Computed values

Formula, Functional, Remark, Result
La3S4 on H-terminated diamond(001), r2SCAN with HSE06 band edges, this method failed its lab check, electron barrier 4.87 eV; hole barrier 0.42 eV
3C-SiC(100) contacted by ZrC, r2SCAN with HSE06 band edges, this method failed its lab check, electron barrier 0.10 eV; hole barrier 2.12 eV
ErS on 3C-SiC(110), r2SCAN with HSE06 band edges, this method failed its lab check; 4f levels left out, electron barrier 0.66 eV; hole barrier 1.56 eV
R-3m Pt3Te4(0001) on P41212 TeO2(110), r2SCAN+rVV10 with HSE06 band edges, this method failed a lab check: a barrier's change between two metals on one substrate, electron barrier 2.77 eV; hole barrier 1.35 eV
VRh3 on AlGaAs2(001), r2SCAN with HSE06 band edges, this method failed its lab check, electron barrier 0.90 eV; hole barrier 0.84 eV
O-terminated diamond(100) contacted by Ti2AlC, r2SCAN with HSE06 band edges, this method failed its lab check, electron barrier 3.62 eV; hole barrier 1.67 eV
6H-SiC(0001) contacted by ErGa2, r2SCAN with HSE06 band edges, this method failed its lab check; 4f levels left out, electron barrier 1.08 eV; hole barrier 1.83 eV
Cu(111) on BaO-ended BaTiO3(001) (cubic perovskite structure), r2SCAN+rVV10 with HSE06 band edges, -, electron barrier 2.43 eV